Computed values

compound  symmetry  functional  formation enthalpy [eV atom⁻¹]
YLaAl<sub>2</sub>O<sub>6</sub>  P2<sub>1</sub>/c, No. 14  SevenNet-l3i5 (machine-learned potential)  -3.1